Calculated properties

According to WC, Pb2GeSn [P-4m2] has a density of states within about 0.4 eV of the Fermi level of 0.226 states/eV per atom.
At the PBE level, MnFeW2Si4 [Pmm2] (1 + 1 superlattice) shows a density of states within about 0.4 eV of the Fermi level of 0.630 states/eV per atom, a spin polarisation near the Fermi level of -1.81 % and a largest spin moment on one atom of 1.356 μB.